Simulation summary

Calculations on an O atom (bonded to 2 In and 1 Ga; 2.70 Å from the defect) at interstitial H (charge -1; as H on metal; nearest metals In at 1.8 Å, In at 2.0 Å, In at 3.0 Å, Ga at 3.0 Å and Zn at 3.2 Å) in amorphous In-Ga-Zn oxide (In:Ga:Zn = 2:1:2) with r2SCAN meta-GGA (remark: not checked against measurements; a learned potential made the glass; usually not the lowest form at this charge; without the cell's charged background, about 0.2 eV higher per unit of positive charge; with the core hole its sign may differ) yield an initial-state ΔBE(O 1s) vs. the O mean in the defect-free film of -0.76 eV and a defect-induced initial-state shift in the O 1s binding energy of the same atom of -0.31 eV.
Calculations on an O atom (bonded to 1 In, 1 Ga and 1 Zn; 2.88 Å from the defect) at interstitial H (charge -1; as H on metal; nearest metals Ga at 1.6 Å, Ga at 2.0 Å, In at 2.6 Å, Zn at 3.5 Å and Zn at 3.5 Å) in amorphous InGaZnO4 (cooled at 270 K/ps) with r2SCAN meta-GGA (remark: not checked against measurements; a learned potential made the glass; usually not the lowest form at this charge; without the cell's charged background, about 0.2 eV higher per unit of positive charge; with the core hole its sign may differ) yield an initial-state ΔBE(O 1s) vs. the O mean in the defect-free film of -0.50 eV and a defect-induced initial-state shift in the O 1s binding energy of the same atom of -0.06 eV.
With r2SCAN meta-GGA, we obtain for an O atom (bonded to 2 In and 2 Ga; 3.76 Å from the defect) at interstitial H (charge -1; as H on metal; nearest metals In at 1.8 Å, In at 2.2 Å, Ga at 2.3 Å, In at 2.6 Å and Ga at 3.5 Å) in amorphous ternary oxide containing indium and gallium in a mole ratio of 2 to 1 (remark: not checked against measurements; a learned potential made the glass; usually not the lowest form at this charge; without the cell's charged background, about 0.2 eV higher per unit of positive charge; with the core hole its sign may differ) an initial-state ΔBE(O 1s) vs. the O mean in the defect-free film of -0.23 eV and a defect-induced initial-state shift in the O 1s binding energy of the same atom of -0.04 eV.
Calculations on an O atom (bonded to 1 Ga and 2 Zn; 2.25 Å from the defect) at an O vacancy holding one H (charge -1; as H on metal; the missing O was bonded to 2 Ga and 1 Zn; nearest metals Ga at 1.4 Å, Zn at 1.5 Å, Ga at 2.1 Å, Zn at 3.1 Å and Ga at 3.3 Å) in amorphous ternary oxide containing gallium and zinc in a mole ratio of 2 to 1 with r2SCAN meta-GGA (remark: not checked against measurements; a learned potential made the glass; metals trap two of the electrons, and in HSE06 such forms are almost never as stable as charge +1; without the cell's charged background, about 0.2 eV higher per unit of positive charge; with the core hole its sign may differ) yield an initial-state ΔBE(O 1s) vs. the O mean in the defect-free film of -0.73 eV and a defect-induced initial-state shift in the O 1s binding energy of the same atom of 0.08 eV.
Calculations on an O atom (bonded to 2 In and 2 Zn; 2.87 Å from the defect) at an O vacancy (charge +2; the missing O was bonded to 2 In and 2 Zn; nearest metals Zn at 2.3 Å, In at 2.5 Å, Zn at 2.6 Å, In at 3.1 Å and In at 3.3 Å) in amorphous In-Ga-Zn oxide (In:Ga:Zn = 4:2:3) with r2SCAN meta-GGA (remark: not checked against measurements; a learned potential made the glass; without the cell's charged background, about 0.2 eV higher per unit of positive charge; with the core hole its sign may differ) yield an initial-state ΔBE(O 1s) vs. the O mean in the defect-free film of 0.46 eV and a defect-induced initial-state shift in the O 1s binding energy of the same atom of 0.20 eV.
With r2SCAN meta-GGA, we obtain for an O atom (bonded to 1 In, 1 Ga and 2 Zn; 2.74 Å from the defect) at an O vacancy holding one H (charge +1; as H on metal; the missing O was bonded to 2 Ga and 1 Zn; nearest metals Ga at 1.7 Å, Ga at 1.9 Å, Zn at 2.0 Å, In at 3.2 Å and Zn at 3.4 Å) in a-InGaZnO (In:Ga:Zn = 1:1:2) (remark: not checked against measurements; a learned potential made the glass; without the cell's charged background, about 0.2 eV higher per unit of positive charge; with the core hole its sign may differ) an initial-state ΔBE(O 1s) vs. the O mean in the defect-free film of 0.36 eV and a defect-induced initial-state shift in the O 1s binding energy of the same atom of 0.10 eV.
Calculations on an O atom (bonded to 2 In and 1 Zn; to 2 In and 2 Zn without the defect; 2.30 Å from the defect) at an O vacancy holding one H (charge +1; as H on metal; the missing O was bonded to 3 In and 1 Zn; nearest metals Zn at 2.0 Å, In at 2.1 Å, In at 2.2 Å, In at 2.7 Å and Zn at 2.8 Å) in amorphous ternary oxide containing indium and zinc in a mole ratio of 1 to 3 with r2SCAN meta-GGA (remark: not checked against measurements; a learned potential made the glass; without the cell's charged background, about 0.2 eV higher per unit of positive charge; with the core hole its sign may differ) yield an initial-state ΔBE(O 1s) vs. the O mean in the defect-free film of 0.22 eV and a defect-induced initial-state shift in the O 1s binding energy of the same atom of 0.04 eV.
With r2SCAN meta-GGA, we obtain for an O atom (bonded to 2 In and 1 Ga; 2.89 Å from the defect) at interstitial H (charge -1; as a hydroxyl; nearest metals Zn at 2.3 Å, Ga at 2.4 Å, Ga at 2.4 Å, In at 2.8 Å and In at 3.2 Å) in amorphous In-Ga-Zn oxide (In:Ga:Zn = 1:3:2) (remark: not checked against measurements; a learned potential made the glass; metals trap two of the electrons, and in HSE06 such forms are almost never as stable as charge +1; includes a lasting rearrangement of the glass; without the cell's charged background, about 0.2 eV higher per unit of positive charge; with the core hole its sign may differ) an initial-state ΔBE(O 1s) vs. the O mean in the defect-free film of 0.27 eV and a defect-induced initial-state shift in the O 1s binding energy of the same atom of 0.65 eV.
Calculations on an O atom (bonded to 4 In; 3.35 Å from the defect) at interstitial H (charge +1; as a hydroxyl; nearest metals In at 2.6 Å, In at 2.6 Å, In at 2.6 Å, In at 3.1 Å and In at 3.5 Å) in a-In2O3 with r2SCAN meta-GGA (remark: not checked against measurements; a learned potential made the glass; without the cell's charged background, about 0.2 eV higher per unit of positive charge; with the core hole its sign may differ) yield an initial-state ΔBE(O 1s) vs. the O mean in the defect-free film of 0.08 eV and a defect-induced initial-state shift in the O 1s binding energy of the same atom of -0.02 eV.
Calculations on an O atom (bonded to 1 In and 3 Zn; 3.69 Å from the defect) at interstitial H (charge +1; as a hydroxyl; nearest metals Zn at 2.3 Å, Zn at 2.4 Å, Zn at 2.4 Å, Zn at 2.5 Å and Zn at 2.9 Å) in amorphous In-Zn oxide (In:Zn = 1:5) with r2SCAN meta-GGA (remark: not checked against measurements; a learned potential made the glass; includes a lasting rearrangement of the glass; without the cell's charged background, about 0.2 eV higher per unit of positive charge; with the core hole its sign may differ) yield an initial-state ΔBE(O 1s) vs. the O mean in the defect-free film of 0.04 eV and a defect-induced initial-state shift in the O 1s binding energy of the same atom of 0.02 eV.
With r2SCAN meta-GGA, we obtain for an O atom (bonded to 2 Ga and 2 Zn; to 2 Ga and 1 Zn without the defect; 2.44 Å from the defect) at an O vacancy holding two H (charge 0; as two H on metals; the missing O was bonded to 2 Ga and 1 Zn; nearest metals Ga at 1.8 Å, Zn at 1.9 Å, Ga at 2.2 Å, Zn at 3.2 Å and Ga at 3.2 Å) in amorphous ternary oxide containing gallium and zinc in a mole ratio of 1 to 1 (remark: not checked against measurements; a learned potential made the glass; with the core hole its sign may differ) an initial-state ΔBE(O 1s) vs. the O mean in the defect-free film of 0.12 eV and a defect-induced initial-state shift in the O 1s binding energy of the same atom of -0.43 eV.
With r2SCAN meta-GGA, we obtain for an O atom (bonded to 3 In and 1 Zn; 3.85 Å from the defect) at interstitial H (charge +1; as a hydroxyl; nearest metals Ga at 2.4 Å, In at 2.6 Å, In at 2.6 Å, In at 2.9 Å and Ga at 3.2 Å) in a-InGaZnO (In:Ga:Zn = 4:1:1) (remark: not checked against measurements; a learned potential made the glass; without the cell's charged background, about 0.2 eV higher per unit of positive charge; with the core hole its sign may differ) an initial-state ΔBE(O 1s) vs. the O mean in the defect-free film of 0.12 eV and a defect-induced initial-state shift in the O 1s binding energy of the same atom of 0.02 eV.